titanium tin platinum sulfide (TiSnPtS6) in P3m1, No. 156 | DFT (LDA) (remark: doubtful: the gap is so narrow that the bands may be inverted) | reciprocal of the direction-averaged inverse hole effective mass: 1.428 m_0
CaLaPb6 in Fm-3m | DFT-r2SCAN | bulk modulus K: 47 GPa
Sr2SnSiGe in Pm | vdW-DF3-opt2 | average DOS within approximately ±0.4 eV of the Fermi level: 0.393 states/eV per atom | E_mix (ref. Sr2SnGe2 and Sr2SnSi2, both Cmmm): 3.206 meV/atom
ordered In0.5Ga0.5Sb in P4/nmm, No. 129 | DFT-HSE06 | average DOS within approximately ±0.4 eV of the Fermi level: 0.350 states/eV per atom